Simulation summary

Q: What does DFT-PBEsol give for the band of the rock of CH3 bonded to Si (the highest in wavenumber of 3 such; 3 modes per cell) at the reacting site before the step O-SiMe3* + Sn(NMe2)4 → O-Sn(NMe2)3* + SiMe3(NMe2) (earlier: SiMe3(NMe2) binds at O-H and loses NMe2 as HNMe2) on α-cristobalite SiO2(101) with 4.9 single silanols per nm² (1.6 nm² cell) (remark: such values missed their lab check in r2SCAN+rVV10)?
A: The intensity-weighted average harmonic wavenumber is 831 cm⁻¹.